DFT results

Ruddlesden-Popper strontium orthotitanate (space group I4/mmm), gap: own; r2SCAN with the gap of HSE06, with independent particles; largest principal refractive index in the long-wavelength limit 2.07; effective single-oscillator energy 8.2 eV
Sn$_{7}$Ti$_{3}$O$_{20}$ (space group Cmmm); r2SCAN with the gap of HSE06, with independent particles; largest principal refractive index in the long-wavelength limit 2.14; effective single-oscillator energy 8.5 eV
rock-salt magnesium sulfide; r2SCAN with the gap of HSE06, with independent particles; largest principal refractive index in the long-wavelength limit 2.25; effective single-oscillator energy 7.6 eV
Ta$_{2}$Bi$_{4}$O$_{11}$ (space group P$\bar{1}$); r2SCAN with the gap of HSE06, with independent particles; largest principal refractive index in the long-wavelength limit 2.33; effective single-oscillator energy 7.3 eV
Ti$_{2}$Al$_{2}$BaO$_{8}$ (space group P$\bar{3}$); r2SCAN with the gap of HSE06, with independent particles; largest principal refractive index in the long-wavelength limit 1.73; effective single-oscillator energy 10.1 eV
pseudowollastonite-type strontium metasilicate; r2SCAN with the gap of HSE06, with independent particles; largest principal refractive index in the long-wavelength limit 1.63; effective single-oscillator energy 13.1 eV
gallium arsenide; r2SCAN+rVV10 with the gap of HSE06, with independent particles; largest principal refractive index in the long-wavelength limit 3.26; effective single-oscillator energy 4.0 eV
Pb$_{3}$B$_{2}$O$_{6}$ (space group C2/m); r2SCAN+rVV10 with the gap of HSE06, with independent particles; largest principal refractive index in the long-wavelength limit 2.16; effective single-oscillator energy 7.3 eV
GaAsS3 (space group No. 36); r2SCAN with the gap of HSE06, with independent particles; largest principal refractive index in the long-wavelength limit 3.49; effective single-oscillator energy 3.9 eV
ordered ZnTe$_{0.25}$Se$_{0.75}$ (space group R3m); r2SCAN+rVV10 with the gap of HSE06, with independent particles; largest principal refractive index in the long-wavelength limit 2.56; effective single-oscillator energy 5.5 eV
cubic BaZrO3 (space group Pm-3m); r2SCAN with the gap of HSE06, with independent particles; largest principal refractive index in the long-wavelength limit 2.03; effective single-oscillator energy 9.5 eV
SnTiBa$_{2}$O$_{6}$ (space group Fm$\bar{3}$m); r2SCAN with the gap of HSE06, with independent particles; largest principal refractive index in the long-wavelength limit 2.11; effective single-oscillator energy 8.4 eV
In2(CN2)3 (space group R-3c); r2SCAN with the gap of HSE06, with independent particles; largest principal refractive index in the long-wavelength limit 2.38; effective single-oscillator energy 6.9 eV
SnSr$_{2}$ (space group Pnma); r2SCAN with the gap of HSE06, with independent particles; largest principal refractive index in the long-wavelength limit 3.73; effective single-oscillator energy 2.1 eV
ordered Sr$_{0.75}$Ca$_{0.25}$TiO$_{3}$ (space group Pm); r2SCAN with the gap of HSE06, with independent particles; largest principal refractive index in the long-wavelength limit 2.21; effective single-oscillator energy 7.4 eV
Sr2GaTaO6 (space group I4/m); r2SCAN with the gap of HSE06, with independent particles; largest principal refractive index in the long-wavelength limit 2.00; effective single-oscillator energy 10.0 eV
barium zinc tantalate (space group P$\bar{3}$m1); r2SCAN with the gap of HSE06, with independent particles; largest principal refractive index in the long-wavelength limit 2.07; effective single-oscillator energy 9.5 eV
tetragonal CaTiO3 (space group I4/mcm); r2SCAN with the gap of HSE06, with independent particles; largest principal refractive index in the long-wavelength limit 2.23; effective single-oscillator energy 7.4 eV
BaAg2GeS4 (space group I-42m); r2SCAN+rVV10 with the gap of HSE06, with independent particles; largest principal refractive index in the long-wavelength limit 2.49; effective single-oscillator energy 5.9 eV
Bi$_{4}$Au$_{3}$La$_{3}$ (space group I$\bar{4}$3d); r2SCAN+rVV10 with the gap of HSE06, with independent particles; largest principal refractive index in the long-wavelength limit 5.08; effective single-oscillator energy 2.0 eV
wolframite-type scandium niobate (space group P2/c); r2SCAN with the gap of HSE06, with independent particles; largest principal refractive index in the long-wavelength limit 2.21; effective single-oscillator energy 8.4 eV
AlLa$_{5}$Si$_{2}$O$_{13}$ (space group P2$_{1}$/m); r2SCAN with the gap of HSE06, with independent particles; largest principal refractive index in the long-wavelength limit 1.86; effective single-oscillator energy 11.1 eV
Ti$_{4}$PbCa$_{3}$O$_{12}$ (space group Pm); r2SCAN with the gap of HSE06, with independent particles; largest principal refractive index in the long-wavelength limit 2.32; effective single-oscillator energy 7.0 eV
Zr$_{3}$Ba$_{8}$Sb$_{4}$O$_{24}$ (space group P$\bar{3}$m1); r2SCAN with the gap of HSE06, with independent particles; largest principal refractive index in the long-wavelength limit 1.99; effective single-oscillator energy 10.0 eV
ordered Li$_{3}$Ta$_{0.5}$Nb$_{0.5}$Te$_{4}$ (space group P$\bar{4}$m2); r2SCAN with the gap of HSE06, with independent particles; largest principal refractive index in the long-wavelength limit 2.26; effective single-oscillator energy 4.7 eV
Ta2O5 (space group C2); r2SCAN with the gap of HSE06, with independent particles; largest principal refractive index in the long-wavelength limit 2.41; effective single-oscillator energy 8.2 eV
zirconium molybdate (space group Pmn2$_{1}$); r2SCAN with the gap of HSE06, with independent particles; largest principal refractive index in the long-wavelength limit 1.92; effective single-oscillator energy 8.0 eV
Ta$_{2}$AlO$_{6}$ (space group P4$_{2}$/mnm); r2SCAN with the gap of HSE06, with independent particles; largest principal refractive index in the long-wavelength limit 2.80; effective single-oscillator energy 3.2 eV
Ba2LaTaO6 (space group C2/m); r2SCAN with the gap of HSE06, with independent particles; largest principal refractive index in the long-wavelength limit 2.03; effective single-oscillator energy 9.3 eV
TaNaN$_{2}$ (space group R$\bar{3}$m); r2SCAN with the gap of HSE06, with independent particles; largest principal refractive index in the long-wavelength limit 2.89; effective single-oscillator energy 5.0 eV
ilmenite sodium antimonate (space group R$\bar{3}$); r2SCAN with the gap of HSE06, with independent particles; largest principal refractive index in the long-wavelength limit 1.76; effective single-oscillator energy 10.8 eV
Ga$_{3}$LaBaO$_{7}$ (space group Cmm2); r2SCAN with the gap of HSE06, with independent particles; largest principal refractive index in the long-wavelength limit 1.83; effective single-oscillator energy 10.5 eV